1. unsupported (110) slab of rutile TiO2 (space group P42/mnm) containing 4 cation layers, (2×1) cell, 2 H2O(ads)/38 Å² on each side: LDA on r2SCAN+rVV10 geometries (remark: not checked against measurements; these methods wrongly put other TiO2 phases below rutile) energy with respect to bulk rutile (P42/mnm) and gas-phase H2O at 0 K -116.2 meV per cation